Calculated properties

- monoclinic Ta₂Nb₃VAsP₅ in Cm: vdW-DF3-opt2 (remark: doubtful: it includes the strain energy of another functional's geometry) energy of mixing from Ta2Nb4AsP5 and Ta2V4AsP5 in the Cm structure 14.97 meV/atom